First-principles data

HfPt5Ge (P4/mmm); r2SCAN; volume: 16.3 Å³/atom